{"formula": "Li4Rb3CsSi2O8", "sg": "P1, triclinic", "xc": "r2SCAN", "energy of mixing ΔE_mix (reference states: Rb2Li2SiO4 and Cs2Li2SiO4, both in space group P-1) [meV atom⁻¹]": -0.700}